r²SCAN+U run on LaMnF5 [C2/c] finished: one-dimensional rms displacement of La atoms at 298 K = 0.090 angstrom, one-dimensional rms displacement of Mn atoms at 298 K = 0.095 angstrom, one-dimensional rms displacement of F atoms at 298 K = 0.167 angstrom
r²SCAN+rVV10 run on VBSe3 [R-3, #148] finished: vibrational free energy F_vib at T = 50 K = 45 meV per atom, vibrational free energy F_vib at T = 100 K = 42 meV per atom, vibrational free energy F_vib at T = 200 K = 27 meV per atom, vibrational free energy F_vib at T = 298 K = 2 meV per atom, vibrational free energy F_vib at T = 600 K = -114 meV per atom, vibrational free energy F_vib at T = 1000 K = -326 meV per atom
r²SCAN+U run on BaMn(PO4)2 [C2/m, #12] (remark: without LO-TO splitting) finished: ω_max(Γ) = 1169 cm-1
r²SCAN+rVV10 run on ordered MgTe0.5Se0.5 [P3m1, #156] finished: upper limit of the phonon spectrum = 327 cm-1, maximum ω_LO(Γ) = 327 cm-1, average phonon frequency ⟨ω⟩ = 174 cm-1, Debye temperature from the mean phonon frequency = 334 K, max. phononic bandgap width = 73 cm-1, zero-point energy = 32.4 meV per atom
r²SCAN + spin-orbit coupling run on monoclinic arsenic triselenide, hole carriers finished: thermopower at 600 K for a doping level of 1e+18 cm⁻³ = 644 μV/K, thermopower at 600 K for a doping level of 1e+19 cm⁻³ = 446 μV/K, thermopower at 600 K for a doping level of 1e+20 cm⁻³ = 251 μV/K, thermopower at 600 K for a doping level of 1e+21 cm⁻³ = 85 μV/K
r²SCAN + spin-orbit coupling run on Ba2BiScO5 [Cmc21], holes (remark: The holes are so heavy that they may hop rather than move in bands, which the calculation assumes) finished: thermopower at 900 K for a doping level of 1e+18 cm⁻³ = 842 μV/K, thermopower at 900 K for a doping level of 1e+19 cm⁻³ = 644 μV/K, thermopower at 900 K for a doping level of 1e+20 cm⁻³ = 445 μV/K, thermopower at 900 K for a doping level of 1e+21 cm⁻³ = 244 μV/K
r2SCAN run on GdNi2P2 [I4/mmm, #139] finished: V/N = 14.1 Å^3/atom
r²SCAN and HSE06 run on CuPtF6 [P-1, #2] finished: static ε_r = 5.0
HSE06 + spin-orbit coupling run on rubidium tetrafluoroaurate [I4/mcm, #140], conduction electrons finished: largest ratio of power factor to scattering time at 300 K = 9.5 ×10¹⁰ W/(m K² s), largest ratio of power factor to scattering time at 600 K = 9.0 ×10¹⁰ W/(m K² s), largest ratio of power factor to scattering time at 900 K = 7.2 ×10¹⁰ W/(m K² s)
r2SCAN run on MgSe2 [Pnnm, #58] finished: one-dimensional rms displacement of Mg atoms at 0 K = 0.061 angstrom, one-dimensional rms displacement of Se atoms at 0 K = 0.044 angstrom
r²SCAN + spin-orbit coupling run on BaZnSbF [P4/nmm, #129], conduction electrons (remark: The undoped crystal's own electrons and holes change the coefficient by 10 μV/K or more up to 10²⁰ per cm³ at 300 K, up to 10²⁰ at 600 K and up to 10²⁰ at 900 K, and the second set's often at heavier doping and lower temperature too. Those values, of which some even have their sign reversed, hang on the gap, and on giving electrons and holes the same relaxation time. r2SCAN can close a real gap) finished: thermopower at 300 K for a doping level of 1e+18 cm⁻³ = -8 μV/K, thermopower at 300 K for a doping level of 1e+19 cm⁻³ = -13 μV/K, thermopower at 300 K for a doping level of 1e+20 cm⁻³ = -31 μV/K
r²SCAN+U run on Ba3MnSb2O6 [P-3m1, #164], at 300 K (remark: metallic, and in good metals electrons carry most of the heat; the lattice part leaves out scattering by electrons, so may be too high) finished: κ_L = 2.3 W/m·K, lattice contribution to thermal conductivity in the isotopically pure limit = 2.3 W/m·K, lattice thermal conductivity at a grain size of 100 nm = 1.8 W/m·K, lattice thermal diffusivity = 1.1 mm²/s, volumetric heat capacity at constant volume = 2.09 MJ/(m³ K), heat-capacity-weighted mean anharmonic linewidth relative to frequency (%) = 3.9
r²SCAN+rVV10 and r²SCAN run on molybdenum dibromide dioxide [Cc, #9] finished: frequency of the strongest IR mode = 718 cm-1, integrated intensity of the strongest infrared absorption band = 1839 km/mol, total IR intensity = 4390 km/mol, highest longitudinal-optic (LO) polar mode frequency = 944 cm-1
r²SCAN + spin-orbit coupling run on Cu3VTe2Se2 [Cmm2] (remark: The undoped crystal's own electrons and holes change the coefficient by 10 μV/K or more up to 10¹⁸ per cm³ at 600 K and up to 10¹⁹ at 900 K, and the second set's often at heavier doping and lower temperature too. Those values hang on the gap, and on giving electrons and holes the same relaxation time. r2SCAN usually makes a gap too narrow) finished: undoped a-axis Seebeck coefficient at 600 K = 393 μV/K, undoped a-axis Seebeck coefficient at 900 K = 288 μV/K, thermopower S (undoped, b direction, 600 K) = 361 μV/K, thermopower S (undoped, b direction, 900 K) = 312 μV/K, intrinsic Seebeck coefficient along the c axis at 600 K = 379 μV/K, intrinsic Seebeck coefficient along the c axis at 900 K = 284 μV/K
r2SCAN run on Ho3Au3Sb4 [I-43d], at 600 K finished: median free path ℓ of the phonons that carry heat = 20 nm, thermal-conductivity-weighted median phonon group velocity = 1.8 km/s, median relaxation time τ of the heat carriers = 11 ps
r2SCAN run on SrTe3O8 [P4_2/m, #84] finished: average longitudinal optical (LO) phonon energy = 60 meV